Calculated properties

Task: estimate the GGA-PBEsol result for NbScSr2O6 [#225].
Answer: compression modulus 164 GPa

Task: estimate the RS-DDH result for Ga3InP2As2 [#156].
Answer: calculated minimum direct band gap 1.191 eV

Q: What does PET-MAD-S 1.6 (machine-learned potential) give for Ag3SO4F [#215] (at 16 GPa) (remark: without LO-TO splitting)?
A: The top zone-centre optical mode is 1113 cm-1.

Q: What does GGA-PBEsol give for LaLu3O6 [Pmn21]?
A: The calculated minimum direct band gap is 2.413 eV.

Task: estimate the HSE06+D3 result for ordered GaTe0.5Se0.5 [#187] (+2.4% uniaxial strain along [11-20]).
Answer: average volume per atom 28 Å³/atom

Q: What does r²SCAN give for SnCd2GeAs4 [#121]?
A: The formation energy from the elements is -0.1 eV per atom.

Task: estimate the r²SCAN result for AgKPo [#129].
Answer: CBM effective mass 0.09 m₀

Task: estimate the HSE result for ordered PbGe3.5Si0.5 [#8].
Answer: calculated VBM–CBM gap 0.0 eV

Task: estimate the SevenNet-l3i5 (machine-learned potential) result for CuCd2 [#139] (remark: doubtful: it relaxed to a cell whose proportions differ from the given one's by over 8%).
Answer: average volume per atom 18 Å³/atom

Task: estimate the MACE-MPA-0 (machine-learned potential) result for GaAlZn3CdNa2O8 [#1].
Answer: formation energy from the elements -1.9 eV per atom

Q: What does MACE-MPA-0 (machine-learned potential) give for IrPtSi [#129] (remark: without LO-TO splitting)?
A: The top zone-centre optical mode is 475 cm-1.

Task: estimate the B1WC result for sinoite (Si2N2O) (+4.5% biaxial strain in the (001) plane, other dimensions held).
Answer: calculated VBM–CBM gap 5.8 eV

Task: estimate the r²SCAN result for GeSi8C [#160] (at 16 GPa) (remark: without LO-TO splitting).
Answer: top zone-centre optical mode 797 cm-1

Q: What does r²SCAN give for Zr2WRh [P4/mmm]?
A: The volumetric mass density is 10.73 g/cm3, the average nearest-neighbor distance is 2.866 Å, the unit-cell parameter a is 3.305 Å, the unit-cell edge length c is 6.647 Å and the mean distance between the zirconium site and the 8 closest atoms is 2.868 Å.

Task: estimate the GGA-PBEsol result for Ba3Ca2As4 [C2/m].
Answer: compression modulus 33 GPa

Q: What does HSEsol give for W3N [#182]?
A: The calculated VBM–CBM gap is 0.0 eV.

Q: What does optPBE-vdW give for HPbSI [#12]?
A: The average volume per atom is 27 Å³/atom.

Task: estimate the r²SCAN result for AlGa2BSb4 [#156] (-1% biaxial strain in the (0001) plane) (remark: without LO-TO splitting).
Answer: top zone-centre optical mode 531 cm-1

Task: estimate the HSE result for AlCuF5 [#71].
Answer: lowest ω_opt(Γ) (< 0 if imaginary) 21.34 cm-1

Task: estimate the M06 result for Ga2Al3P5 [I-4m2] (on the lattice of Ga2Al3As5).
Answer: calculated minimum direct band gap 2.614 eV

Task: estimate the LDA result for SrGaAlS4 [P4/nbm] (remark: doubtful: it includes the strain energy of another functional's geometry).
Answer: formation energy from the elements -1.4 eV per atom

Q: What does r²SCAN give for GaNiTi2 [#123]?
A: The formation energy from the elements is -0.4 eV per atom.

Task: estimate the GGA-PBEsol result for Pb4GeCSn2 [R3m].
Answer: formation energy from the elements 0.6 eV per atom

Q: What does GGA-PBEsol give for Al7As3Sb4 [#160]?
A: The average volume per atom is 26 Å³/atom.

Task: estimate the HSE12s result for RuMoTi [#129].
Answer: calculated VBM–CBM gap 0.0 eV

Task: estimate the r²SCAN result for HgSrBaAs2 [#36].
Answer: formation energy from the elements -1.1 eV per atom

Q: What does r2SCAN+SOC give for ZnPt3CaSr [#160] (+1.5% uniaxial strain along [1-100])?
A: The density of states within about 0.2 eV of the Fermi energy is 0.277 states/eV per atom, the E(ε) − E(0) is 2.178 meV atom⁻¹ and the σ (uniaxial, tension positive) is 2.395 GPa.

Task: estimate the HSE result for PbOsNbLi [#216] (on the lattice of LiNbOsSn).
Answer: calculated minimum direct band gap 1.871 eV

Q: What does GFN1-xTB (tight binding) give for AlGaIn2AsP3 [#8]?
A: The average volume per atom is 24 Å³/atom.

Q: What does HSE give for GaAcF6 [#166] (at 12 GPa)?
A: The calculated minimum direct band gap is 9.202 eV.

Q: What does LDA give for Au4Rb4Se2TeS [#44] (remark: doubtful: it relaxed to a cell whose proportions differ from the given one's by over 8%)?
A: The formation energy referenced to the Amm2 phases of Rb2Au2SeTe and Rb2Au2SeS is -0.530 meV atom⁻¹.

Q: What does PET-OMat-S (machine-learned potential) give for AlSc2YN4 [#166] (+1.6% biaxial strain in the (10-10) plane, other dimensions held)?
A: The lowest ω_opt(Γ) (< 0 if imaginary) is 112.1 cm-1.